First-principles data

When ScTa2WC4 (space group P4/mmm) is calculated with r2SCAN, the magnetization M is 0.00 μB per atom.
We ran r2SCAN on Sr₂Ta₅O₉ (space group P4/mmm, No. 123) and found that its magnetization M is 0.00 μB per atom.
We ran r²SCAN+U on FeGa(AsO₄)₂ (space group P3₂21, No. 154) (remark: the magnetic order is undecided) and found that its magnetization M is 0.14 μB per atom.
We ran r2SCAN on CaLuTl₂ (space group P4/mmm, No. 123) and found that its magnetization M is 0.00 μB per atom.
We ran r2SCAN on Ag3TaF8 (space group I422) and found that its magnetization M is 0.00 μB per atom.
When Fe₂₂GaB₆ (space group F4̄3m, No. 216) is calculated with r2SCAN, the magnetization M is 1.84 μB per atom.
When Ni₂Pd₄AgAu₃ (space group P4mm, No. 99) is calculated with r²SCAN+rVV10 (remark: the magnetic order is undecided), the magnetization M is 0.20 μB per atom.
We ran r2SCAN on Pt6SnBi (space group I4mm) and found that its magnetization M is 0.00 μB per atom.
When W₃Si (space group P4/nmm, No. 129) is calculated with r2SCAN, the magnetization M is 0.00 μB per atom.
When Zr₃CuN (space group Cmcm, No. 63) is calculated with r2SCAN, the magnetization M is 0.00 μB per atom.
We ran r2SCAN on CsPd₆S₂ (space group P3̄, No. 147) and found that its magnetization M is 0.00 μB per atom.
We ran r2SCAN on Y3Hf5N9 (space group Cm) and found that its magnetization M is 0.00 μB per atom.
We ran r²SCAN+rVV10 on CuBTe (space group Fm3̄, No. 202) and found that its magnetization M is 0.00 μB per atom.
We ran HSEsol on Cs₆Ta₅SbSi₆S₃₀ (space group P1, No. 1) and found that its magnetization M is 0.00 μB per atom.
We ran HSE06 on Ca₇Cu₈NiO₁₆ (space group Amm2, No. 38) and found that its magnetization M is 0.00 μB per atom.
When GdGe15Te31I (space group P1) is calculated with r²SCAN+rVV10 (remark: the magnetic order is undecided), the magnetization M is 0.15 μB per atom.